First-principles data

Compound & Symmetry & System & Theory & Remark & Result \\
\hline
a-InGaZnO$_4$ model prepared by cooling at 3 K/ps & - & In atom (bonded to 5 O; 3.77 Å from the defect) at an O vacancy (charge 0; the missing O was bonded to 1 Ga and 3 Zn; nearest metals Ga at 1.6 Å, Zn at 1.8 Å, Zn at 1.8 Å, Zn at 3.1 Å and Ga at 3.4 Å) & LAK on r²SCAN geometries & such values missed their lab check, which had only other elements; a learned potential made the glass & ¹¹⁵In NQCC (C_Q) 266 MHz \\
(0001) surface of β-Si$_3$N$_4$ bearing 6.0 NH$_2$ and 6.0 NH per square nanometer & - & band of the antisymmetric N-H stretch of weakly hydrogen-bonded NH2 bonded to Si (3 modes per cell) at the reacting site before the step N-H* + HfCp(NMe2)3 → N-Hf(C5H5)(NMe2)2* + HNMe2, 1.5 nm² supercell & DFT (PBEsol) & such values missed their lab check in r2SCAN+rVV10 & intensity-weighted mean harmonic frequency 3509 cm-1 \\
the reaction Al(CH3)3* → Al(CH3)2* + CH3* on Al/Sc-terminated Al3Sc(111) & - & - & harmonic transition-state theory on r²SCAN+rVV10//rev-vdW-DF2 & the same calculation in rev-vdW-DF2 missed its lab check on barriers & log10(k$_f$/s⁻¹) at 200 °C 10.3; log10(k$_f$/s⁻¹) at 300 °C 10.6; log10(k$_f$/s⁻¹) at 400 °C 10.8; log10(k$_{rev}$/s⁻¹) at 300 °C, per site at unit coverages 7.3; log10 of the reaction probability per incident gas molecule at 300 °C 0.0 \\
PbS & Fm-3m & cleavage on the (110) plane, cut between atomic planes 2.11 Å apart, with Pb and S outermost on both sides & r2SCAN meta-GGA & - & traction at a rigid opening displacement of 1.05 Å 6.36 GPa; traction at a rigid opening displacement of 1.4 Å 4.78 GPa; traction at a rigid opening displacement of 1.9 Å 2.85 GPa; traction at a rigid opening displacement of 2.6 Å 1.24 GPa; traction at a rigid opening displacement of 3.6 Å 0.35 GPa \\
HfF$_4$(100) & - & reaction Hf(OCH3)2* + F* + Si(CH3)3(OCH3)(g) → Hf(OCH3)3* + SiF(CH3)3(g) at a top Hf atom (originally bonded to 6 F), surface unit cell of 1.52 nm² & RPBE//r²SCAN+rVV10 & not checked against measurements; a state may be metastable & energy change on ligand uptake 0.32 eV \\
α-cristobalite SiO2(101) with 4.9 single silanols per nm² & - & reaction O-Hf(NEtMe)3* + H2Se → O-Hf(NEtMe)2(SeH)* + HNEtMe (co-reactant's ligand exchange; following O-H* + Hf(NEtMe)4 → O-Hf(NEtMe)3* + HNEtMe; the grafted Hf is bonded to one O and one OH of the surface), 1.63 nm² cell & RPBE//r²SCAN+rVV10 & not checked against measurements; other bonds change too & net reaction energy including product desorption, from separated reactants to separated products -1.63 eV; product-complex energy relative to the separated reactants (products adsorbed, not yet desorbed) 0.40 eV \\
gaseous MoF6 & - & 10 Pa in 100 Pa of N2 & unimolecular rate theory on ωB97M-V//PBE0-D3(BJ) & this method missed its lab check on main-group rates & log₁₀ k$_{uni}$,tot (s⁻¹), upper bound for one-step decomposition at T = 100 °C -29.6; log₁₀ k$_{uni}$,tot (s⁻¹), upper bound for one-step decomposition at T = 200 °C -19.4; log₁₀ k$_{uni}$,tot (s⁻¹), upper bound for one-step decomposition at T = 300 °C -12.8; log₁₀ k$_{uni}$,tot (s⁻¹), upper bound for one-step decomposition at T = 400 °C -8.2; lower bound on decomposition temperature T$_{dec}$, defined by a total one-step unimolecular rate of 0.01 s⁻¹ 640 °C \\
the gas-phase dissociative ionization e⁻ + Mo(NtBu)2Me2 → Mo(NtBu)Me2 + NtBu⁺ (rearranged) + 2 e⁻ & - & - & ωB97M-V//ωB97X-D3(BJ) & not checked against measurements; the double hybrid and the other functionals disagree & thermochemical reaction threshold ΔE(0 K) 10.93 eV \\
Ir adatom on Ru(10-10) & - & - & transition-state theory on r²SCAN+rVV10 with PBEsol's prefactor & this method missed its lab check on barriers; the slab's magnetism may be an artefact & per-path rate constant for hopping in the direction with the second-lowest barrier at 25 °C 8.2e-12 s⁻¹; per-path rate constant for hopping in the direction with the second-lowest barrier at 100 °C 3.9e-07 s⁻¹; per-path rate constant for hopping in the direction with the second-lowest barrier at 250 °C 0.084 s⁻¹; per-path rate constant for hopping in the direction with the second-lowest barrier at 400 °C 76 s⁻¹ \\
non-crystalline Al$_2$O$_3$ carrying 7.2 OH per nm² of surface & - & C atom (bonded to 3 F and C; one of 2 alike) of intact adsorbed hexafluoroacetylacetone (enol), 0.90 nm⁻² coverage & PBEsol ΔSCF on r²SCAN+rVV10 geometries & not checked against measurements; one small patch, and a learned potential made the glass; the surface is metastable, as it has a lower form; less sure, as electrons probably drifted into a level that the hole pulls down & shift in C 1s binding energy from that of C bonded to 3 F and C in hexafluoroacetylacetone vapor (1.34, 1.34, 1.34 and 1.52 Å from its non-hydrogen neighbors) -1.23 eV \\
reaction Si2H6* → SiH3SiH2* + H* on Si-terminated ZrSi2(021) (axes c < a < b) & - & - & RPBE//rev-vdW-DF2 & a pose with a barely broken bond is lower; the reactant is unbound in this method, so this means little & reaction barrier measured from the adsorbed reactant 0.08 eV \\
oxidation of the Ge-Si bond in the SiGe cluster model Ge(SiH$_3$)$_2$F-SiH$_3$ by aqueous peracetic acid & - & reactants plus 3 explicit H2O, etchant conc. 1 M, multistep oxidative route & ωB97M-V/SMD//B3LYP-D4 & this method missed its lab check & electronic energy of the pre-reaction complex with respect to the separated reactants -46.0 kJ mol⁻¹; electronic energy of the first transition structure (Si–O formation accompanied by H transfer) measured from the reactants at infinite separation 12.0 kJ mol⁻¹; electronic energy of the intermediate relative to the separated reactants (with the bond whole) 9.9 kJ/mol; electronic energy of the second transition state relative to the separated reactants (Ge-O forms, Ge-Si breaks, O-O breaks and H transfer) 25.5 kJ/mol; electronic energy ΔE of the product complex referenced to the free reactants -495.0 kJ mol⁻¹ \\
Mo(CO)(N2)⁻ formation through loss of neutral CO in DEA to gaseous Mo(CO)2(N2) & - & - & B2GP-PLYP-D3(BJ)//ωB97X-D3(BJ) & not checked against measurements; the double hybrid and the other functionals disagree; a ground state's spin is unsure & thermochemical reaction threshold ΔE(0 K) 2.13 eV \\
gaseous La(iPr-fmd)2 & - & name: bis(N,N'-diisopropylformamidinato)lanthanum & binary-encounter-Bethe (BEB) theory on Hartree-Fock orbitals with an ωB97M-V threshold & not checked against measurements; Hartree-Fock's electronic state may differ from DFT's & total electron-impact ionization cross section Q$_{ion}$(50 eV) 46.2 Å²; total electron-impact ionization cross section Q$_{ion}$(70 eV) 48.8 Å²; total electron-impact ionization cross section Q$_{ion}$(100 eV) 47.4 Å²; total electron-impact ionization cross section Q$_{ion}$(200 eV) 37.6 Å²; total electron-impact ionization cross section Q$_{ion}$(500 eV) 22.0 Å²; total electron-impact ionization cross section Q$_{ion}$(1000 eV) 13.3 Å² \\
MoN & Pnma & H trapped at a vacancy of Mo, nearest neighbors of H: 1 N & r2SCAN meta-GGA & rough, from a coarse k-mesh & Ω$_{rel}$ -2.6 Å³ \\
Se-on-W substitutional defect in unsupported monolayer 2H-WSe$_2$ subjected to 2% equibiaxial compression & - & - & HSE06 hybrid DFT & not checked against measurements & formation energy when neutral (from solid Se and bcc W) 6.09 eV; defect formation energy in the neutral charge state, W-rich limit 7.04 eV; defect formation energy in the neutral charge state, Se-rich limit 4.18 eV \\
clean (100) surface of TiN & - & reaction [C2H3O2]* + WCl5 → Cl* + [C2H3O2]WCl4* at a full inhibitor layer of acetic acid (bound by AcOH → C2H3O2* + ½ H2; 5.6 per nm²), 1.78 nm² surface unit cell & r²SCAN+rVV10 & not checked against measurements; an unconfirmed saddle & TS energy relative to separated reactants -0.70 eV \\
bare Cu(111) surface & - & reaction Hf(NMe2)4 → Hf(NMe2)3* + NMe2* (Hf(NMe2)4 = tetrakis(dimethylamido)hafnium) at a full inhibitor layer of butyl(dimethylamino)dimethylsilane (bound by SiMe2(nBu)(NMe2) → SiC8H20N* + ½ H2; 1.3 per nm²), 1.48 nm² surface unit cell & rev-vdW-DF2//r²SCAN+rVV10 & not checked against measurements; an unconfirmed saddle; the inhibitors move aside, over an unknown barrier & TS energy relative to separated reactants 0.46 eV; barrier height measured from the adsorbed state 1.20 eV \\
hydroxylated monoclinic HfO2(-111), with 2.3 terminal OH and 2.3 bridging OH per nm² & - & C atom (in C10H24MoN3; bonded to N and 3 C; C-N 1.44 Å, C-C 1.53 to 1.54 Å) of the adsorbed product of the step O-H* + Mo(NtBu)2(NMe2)2 → O-Mo(NtBu)2(NMe2)* + HNMe2, coverage 0.76 per nm² & PBEsol ΔSCF on r²SCAN+rVV10 geometries & its lab check passed, but had no case like this; the product may have lower forms & C 1s core ionization energy (relative to the vacuum level of the surface with no adsorbate, calibrated using one experimental peak) 291.41 eV \\
Nb grown pseudomorphically on Ag(110) & - & - & DFT (PBEsol) & the same calculation in r2SCAN+rVV10 missed its lab check on wetting & wetting energy per atom for monolayer 1 (relative to unstrained bulk metal, negative if wetting is favorable) 1.97 eV; ΔE$_f$ (ML 2) per atom vs. unstrained bulk metal -0.20 eV; ΔE$_f$ (ML 3) per atom vs. unstrained bulk metal 0.03 eV; first-monolayer wetting energy per unit area relative to the bulk metal (negative = wetting) 2.71 J/m2; E$_{buried}$ − E$_{overlayer}$ per film atom, for the first monolayer under the top substrate layer -0.84 eV \\
aqueous [Cu(SO3)(H2O)]⁻ & - & linear, singlet, ligand bound by 1 S; ligand, in any protonation state: sulfite & B3LYP-D4/C-PCM with no outer waters & - & O–H bond length of the H with the most positive partial charge 0.973 Å; ZPE correction 95.4 kJ mol⁻¹; ligancy of Cu 2 \\
aqueous Si(SiH$_3$)$_3$-H + H2O reaction (Si-H cleavage, Si cluster model) & - & direct reaction in pure water with no adduct, 3 more waters included explicitly, alternative to the lowest route found & ωB97M-V/C-PCM//B3LYP-D4 & this method missed its lab check & Gibbs free energy barrier at 25 °C (largest rise from the reactants or any preceding minimum) 159.0 kJ mol⁻¹ \\
gas-phase reaction PdCp(allyl) → Pd(allyl) + Cp & - & - & a collision-limit estimate on ωB97M-V//PBE0-D3(BJ) & not checked against measurements; unsure, as CCSD(T) disagrees & common logarithm of an upper bound on the high-pressure-limit rate constant in s⁻¹ at 200 °C -12.7; common logarithm of an upper bound on the high-pressure-limit rate constant in s⁻¹ at 300 °C -6.9; common logarithm of an upper bound on the high-pressure-limit rate constant in s⁻¹ at 400 °C -2.8 \\
Cl atom transfer from adsorbed SiClF$_3$ to the Si-terminated TaSi$_2$(10-12) surface, leaving SiF$_3$* & - & - & harmonic transition-state theory on RPBE//rev-vdW-DF2 & - & log10(k$_{rev}$/s⁻¹) at 300 °C, per site at unit coverages 1.9; log10 of the reaction probability per incident gas molecule at 300 °C -11.5 \\